Calculated properties

| Compound | Symmetry | Theory | Yttrium 4d occupation number per atom | Chromium 3d occupation number per atom | Chromium 3d band centre (filled states only, Fermi level at zero) [eV] | Silicon 3p occupation number per atom | Silicon 3p band centre (filled states only, Fermi level at zero) [eV] | Carbon 2p occupation number per atom |
|---|---|---|---|---|---|---|---|---|
| YCr2SiC | Cmcm | DFT-r2SCAN | 2.0 | 5.0 | -2.40 | 3.1 | -3.21 | 3.2 |